MoO2I2* + Si* → MoO2I* + SiI* on Mo(110) was studied in optB88-vdW//rev-vdW-DF2 (remark: this method puts whole depositions too far uphill; a bond is so stretched that an adsorbate may be little more than its pieces), where its energy of reaction with all species adsorbed separately equals 0.88 eV. Within RPBE//r2SCAN+rVV10, the reaction Ru(chd)(CO)3 → C9H7O3Ru* + H* (by C-H scission; Ru(chd)(CO)3 = tricarbonyl(1,3-cyclohexadiene)ruthenium) on clean (110) surface of tungsten (1.13 nm² cell) (remark: not checked against measurements) is found to have a reaction energy from the separated reactants to the adsorbed products of -2.13 eV.